Compound & Symmetry & System & Theory & Remark & Result \\
\hline
hexagonal niobium diselenide (NbSe2) & P6_3/mmc, no. 194 & - & DFT (r2SCAN) & - & D(E) averaged from about 0.2 eV below to about 0.2 eV above EF 0.844 states/eV per atom \\
RuRhAl2 & - & (110) slab, thickness of about 10 Å, with substitution of the outermost Al by Ti & vdW-DF-cx & - & D(E) averaged from about 0.2 eV below to about 0.2 eV above EF 0.652 states/eV per atom \\
LaCu2In & - & (110) film, about 7 Å thick, with Au for the outermost In & PW91 & - & D(E) averaged from about 0.2 eV below to about 0.2 eV above EF 0.631 states/eV per atom \\
(1 1 0)-oriented tetragonal HfTiN2 surface & P4/mmm, no. 123 & t_film = 8.8 Å & DFT-PBE & - & D(E) averaged from about 0.2 eV below to about 0.2 eV above EF 0.524 states/eV per atom \\
trigonal vanadium disulfide (VS2) & P-3m1, no. 164 & - & PBE+D3(BJ) & - & D(E) averaged from about 0.2 eV below to about 0.2 eV above EF 0.687 states/eV per atom; Fermi-surface average of vF 3.399 10⁵ m/s \\
Nb & Im-3m & (001) surface, 16.5 Å film & DFT-PBEsol & - & D(E) averaged from about 0.2 eV below to about 0.2 eV above EF 1.253 states/eV per atom \\
(0 0 1)-oriented orthorhombic RuNi2Si6 surface & Immm, no. 71 & t_film = 11.6 Å & DFT (r2SCAN) & - & D(E) averaged from about 0.2 eV below to about 0.2 eV above EF 0.346 states/eV per atom \\
LaSe & - & (110) film, about 8 Å thick, with Lu for the outermost La & DFT-PBEsol & - & D(E) averaged from about 0.2 eV below to about 0.2 eV above EF 0.648 states/eV per atom \\
(1 1 0)-oriented tetragonal TaVRu2 surface & P4/mmm, no. 123 & t_film = 10.3 Å & WC & - & D(E) averaged from about 0.2 eV below to about 0.2 eV above EF 1.051 states/eV per atom \\
trigonal Bi3Se2S & P-3m1, no. 164 & - & DFT-PBEsol & doubtful & D(E) averaged from about 0.2 eV below to about 0.2 eV above EF 0.477 states/eV per atom \\
(0 0 1)-oriented rock salt indium(III) phosphide surface & - & t_film = 13.8 Å & DFT (LDA) & - & D(E) averaged from about 0.2 eV below to about 0.2 eV above EF 0.601 states/eV per atom \\
zinc blende SnGe & - & - & DFT-PBEsol & doubtful & D(E) averaged from about 0.2 eV below to about 0.2 eV above EF 0.064 states/eV per atom \\
ZrTiSi2 & - & (100) slab, ~7 Å thick, indexed on the ordered crystal's axes, outermost Ti replaced by Ta & RPBE & doubtful: the average over energy may be far from the value at the Fermi level itself, and can even change the other way & D(E) averaged from about 0.2 eV below to about 0.2 eV above EF 0.621 states/eV per atom \\
(1 0 0)-oriented tetragonal HfNi2GaAs surface & I4mm, no. 107 & t_film = 7.6 Å & DFT-PBEsol & - & D(E) averaged from about 0.2 eV below to about 0.2 eV above EF 0.691 states/eV per atom \\
tetragonal SnCuO2 & P4mm, no. 99 & isolated sheet, 3-layer slab & DFT (r2SCAN) & doubtful & D(E) averaged from about 0.2 eV below to about 0.2 eV above EF 0.266 states/eV per atom \\
(1 1 0)-oriented cubic AlFe2Si surface & Fm-3m, no. 225 & t_film = 5.9 Å & DFT (LDA) & doubtful & D(E) averaged from about 0.2 eV below to about 0.2 eV above EF 1.448 states/eV per atom \\
hexagonal IrCu & P-6m2, no. 187 & - & DFT (LDA) & - & D(E) averaged from about 0.2 eV below to about 0.2 eV above EF 1.135 states/eV per atom; Fermi-surface average of vF 3.094 10⁵ m/s \\
AgCuIn4 & Cmme & (110) surface, 7.0 Å film & DFT-PBEsol & doubtful & D(E) averaged from about 0.2 eV below to about 0.2 eV above EF 0.408 states/eV per atom \\
(1 0 0)-oriented tetragonal WTiO4 surface & I-4m2, no. 119 & t_film = 3.9 Å & DFT-PBE & - & D(E) averaged from about 0.2 eV below to about 0.2 eV above EF 0.518 states/eV per atom \\
(1 1 0)-oriented face-centered cubic copper surface & - & t_film = 6.2 Å & DFT-PBE & - & D(E) averaged from about 0.2 eV below to about 0.2 eV above EF 0.282 states/eV per atom \\
(10-10)-oriented trigonal TiMoN2 surface & P-3m1, no. 164 & t_film = 7.4 Å & DFT-PBEsol & - & D(E) averaged from about 0.2 eV below to about 0.2 eV above EF 0.577 states/eV per atom \\
monoclinic TiSnS4 & P2/m, no. 10 & isolated sheet, 4-layer slab & DFT (r2SCAN) & doubtful & D(E) averaged from about 0.2 eV below to about 0.2 eV above EF 0.097 states/eV per atom \\
Nb2S3Te & Pmn21 & sheet, 1 layer & DFT (r2SCAN) & - & D(E) averaged from about 0.2 eV below to about 0.2 eV above EF 0.726 states/eV per atom \\
(1 0 0)-oriented orthorhombic Ni3Fe surface & Pmmn, no. 59 & t_film = 6.0 Å & DFT-PBE & - & D(E) averaged from about 0.2 eV below to about 0.2 eV above EF 1.150 states/eV per atom; spin polarization around the Fermi energy -70.80 %; maximum local spin moment 2.992 μ_B \\
(11-20)-oriented trigonal TaNbC surface & P3m1, no. 156 & t_film = 6.2 Å & DFT-PBEsol & - & D(E) averaged from about 0.2 eV below to about 0.2 eV above EF 0.920 states/eV per atom \\
hexagonal barium disilicide (BaSi2) & P6/mmm, no. 191 & (11-20) face, t_film = 16.4 Å & DFT-PBE & - & D(E) averaged from about 0.2 eV below to about 0.2 eV above EF 0.418 states/eV per atom \\
(1 0 0)-oriented orthorhombic TiCrO4 surface & Cmmm, no. 65 & t_film = 12.7 Å & DFT-PBEsol & - & D(E) averaged from about 0.2 eV below to about 0.2 eV above EF 0.379 states/eV per atom; spin polarization around the Fermi energy 100 %; maximum local spin moment 1.588 μ_B \\
rock-salt InAs & Fm-3m & - & PBEsol+SOC & - & D(E) averaged from about 0.2 eV below to about 0.2 eV above EF 0.555 states/eV per atom; Fermi-surface average of vF 8.308 10⁵ m/s \\
(11-20)-oriented hexagonal MoIr surface & P-6m2, no. 187 & t_film = 9.6 Å & DFT-PBE & - & D(E) averaged from about 0.2 eV below to about 0.2 eV above EF 0.975 states/eV per atom \\
(1 0 1)-oriented tetragonal NiIn2 surface & I4/mcm, no. 140 & t_film = 6.3 Å & DFT-PBEsol & doubtful & D(E) averaged from about 0.2 eV below to about 0.2 eV above EF 0.641 states/eV per atom \\
trigonal TaW2 & P-3m1, no. 164 & - & DFT-PBEsol & - & D(E) averaged from about 0.2 eV below to about 0.2 eV above EF 0.447 states/eV per atom \\
iron (Fe) & - & (0001) slab, with a thickness of about 10 Å & DFT-PBE & doubtful & D(E) averaged from about 0.2 eV below to about 0.2 eV above EF 1.675 states/eV per atom \\